Simulation summary

trigonal In₄Sb₃As in #156, Ru_In (site 4 of 4), 1 in 16 by PET-OMat-S (machine-learned potential) -> energy of substitution 1.95 eV
orthorhombic TiVSi₄ in #22 by GGA-PBEsol -> density of states within about 0.4 eV of the Fermi energy 0.351 states/eV per atom
monoclinic Fe₄CoPt₂Ni in #8, Ag_Pt (next to 8 Fe, 2 Ni and 2 Pt), 12.5% Ag by GGA-PBEsol -> density of states within about 0.4 eV of the Fermi energy 0.901 states/eV per atom, degree of spin polarisation around EF -34.25 %, total magnetic moment per cell 53.8 μ_B, largest on-site spin moment 2.773 μ_B
orthorhombic Ti₄N₄Cl₃Br in #42 by PET-OMat-S+D3(BJ) (machine-learned potential) -> volume per atom 16.9 Å3/atom
orthorhombic HfTiN₂ in #59, (010) surface, 4.4 Å film by DFT-LDA -> density of states within about 0.2 eV of the Fermi energy 0.455 states/eV per atom
alpha-copper indium diselenide by SevenNet-0 (machine-learned potential) -> formation energy per atom -0.44 eV/atom; vs experiment: formation enthalpy = -200 kJ/mol
tantalum diboride, (112̄0)-oriented slab, about 9 Å thick by DFT-LDA -> E_vac − EF 5.19 eV
rock-salt SnTe in Fm-3m, neutral Te vacancy, 32-atom cell by PBE0 -> calculated largest energy gap near the Fermi level 1.404 eV, calculated highest occupied to lowest unoccupied eigenvalue gap 1.404 eV; vs experiment: undoped SnTe (Fm-3m): band gap = 0.3 eV (0 K)